Calculated properties

Formula & Space group & System & experimental value & Method & Remark & Result \\
\hline
trigonal Pt$_2$LiTe$_3$ & P$\bar{3}$m1, trigonal & - & - & r2SCAN+rVV10 & - & net spin moment 0.00 μB/atom \\
orthorhombic Ba$_2$Ge$_2$Se$_5$ & Pnma, orthorhombic & - & - & r2SCANh & - & net spin moment 0.00 μB/atom \\
(3 3 2) cubic GaIn$_3$O$_6$ surface & Ia$\bar{3}$, cubic & - & - & r²SCAN & - & E$_{surf}$ 1.12 J m⁻² \\
hexagonal MoHfSi & P$\bar{6}$2m, hexagonal & - & - & r²SCAN & - & shear modulus μ 102 GPa; elastic modulus (E) 259 GPa \\
LaYBi & I4/mmm & - & - & r²SCAN & - & maximum atomic magnetic moment μ$_{max}$ 0.55 μ_B; μ$_{0M}$ 0.21 T; absolute DOS spin polarization at E$_F$ 14 %; min(E$_{non}$-FM) − E$_{FM}$ 19 meV per magnetic atom \\
AlTa$_4$C$_3$ MAX phase & - & Sr at infinite dilution & - & r²SCAN & - & E$_{sol}$(Sr) 1.94 eV; Sr dissolution enthalpy under solute-saturated conditions 2.62 eV; volume change per Sr solute atom 10.1 Å³ \\
Ba2La4CuPtO10 & Cmmm & - & - & r2SCAN+U & - & cell volume per atom 15.5 Å³ per atom \\
monoclinic TiS$_3$ & P2$_1$/m, monoclinic & - & band gap 1.3 eV & QSGW & - & calculated bandgap energy 1.23 eV \\
monoclinic CuBSeS & Cc, monoclinic & - & - & HSE06 & - & E$_f$ -0.34 eV/atom \\
cubic TlTh$_3$C & Pm$\bar{3}$m, cubic & - & - & r2SCAN+rVV10 & - & E$_f$ -0.31 eV/atom \\
Cu2GaS3 & Cc & (13-3) surface & - & r²SCAN & - & E$_{surf}$ 0.57 J m⁻² \\
neodymium cobalt antimonide (Nd$_{2}$CoSb$_{4}$) & P$\bar{4}$m2 & - & - & r2SCAN+rVV10 & another defect is cheaper & minimum anti-site pair energy 2.56 eV \\
triclinic Sn$_{16}$Cd$_{15}$MnAs$_{24}$P$_8$ & P1, triclinic & - & - & a learned potential, quasi-harmonic to first order, on a structure that the potential relaxed and DFT didn't & - & direction-averaged linear CTE at room temperature (MLIP) 4.6 10⁻⁶/K; linear thermal expansivity α averaged over 300–1000 K with a machine-learned force field 5.1 10⁻⁶/K; thermodynamic Grüneisen parameter at room temperature computed with a machine-learned interatomic potential 0.60; thermal pressure coefficient αK_T at room temperature (MLIP) 0.86 MPa/K \\
Ti6O & P-31c & - & - & r²SCAN & - & mass per unit volume 4.73 g cm⁻³; energy above the lowest-energy combination of other phases -12 meV atom⁻¹; cohesive energy of the solid 5.31 eV/atom; N(E$_F$) 0.53 per eV per atom \\
orthorhombic HgPrCsTe$_3$ & Cmcm, orthorhombic & - & - & r2SCAN+rVV10 & - & mass per unit volume 6.19 g cm⁻³; energy above the lowest-energy combination of other phases -29 meV atom⁻¹ \\
nordenskiöldine (CaSnB$_2$O$_6$) & - & - & - & G₀W₀@r2SCAN (with r2SCAN's spin-orbit coupling added) & - & calculated minimum direct band gap (G0W0+SOC) 7.37 eV; calculated energy difference between the lowest direct and fundamental quasiparticle gaps (G₀W₀ including spin–orbit coupling) 0.35 eV \\